Calculated properties

r2SCAN+rVV10 run on tBuCOOH adsorbed on 4H-SiC(0001), with one OH on each top Si atom, molecular adsorption, coverage 1.02 nm⁻² (remark: an idealized termination) finished: H-bond distance (shortest), adsorbate O-H donor, H···O acceptor = 1.67 Å, largest change in O-H bond length on adsorption = 0.028 Å, largest change in C-O bond length on adsorption = -0.027 Å
HSE06-D3(BJ)//r2SCAN+rVV10 run on amorphous TiO2 with 4.1 OH per nm², reaction O-H* + HfCp2Cl2 → O-Hf(C5H5)Cl2* + CpH (with further changes of bonds; HfCp2Cl2 = dichlorobis(cyclopentadienyl)hafnium), 1.46 nm² cell (remark: not checked against measurements; one patch of a glass that a learned potential made) finished: reaction energy with the products still adsorbed, referenced to the separated reactants = -1.26 eV
PBEsol run on wurtzite-structure AlN with 27.1% of its cation sites occupied by Sc, (0001)-oriented film at -1% biaxial strain, single Al35Sc13N48 special quasirandom structure, monodomain (remark: not checked against measurements) finished: piezoelectric modulus d33,f of a laterally clamped film along the surface normal = 8.24 pm/V
transition-state theory on ωB97M-V//r2SCAN+rVV10 run on β-Si3N4(0001) with 6.0 OH and 6.0 NH per nm², reaction O-H* + HfCp(OMe)3 → O-Hf(C5H5)(OMe)2* + MeOH (HfCp(OMe)3 = (cyclopentadienyl)trimethoxohafnium), 1.50 nm² cell, gas at 10 Pa (remark: r2SCAN+rVV10 missed its lab check on sticking probabilities; the slab has a lower form) finished: Arrhenius activation energy of the reaction from the adsorbed state at 250 °C = 0.27 eV, log10(k/s⁻¹) from the adsorbed state at 250 °C = 10.5, decadic logarithm of the reverse reaction rate constant, k in s⁻¹, at 250 °C = 6.1, log10 of the reactive sticking coefficient at 250 °C = -0.1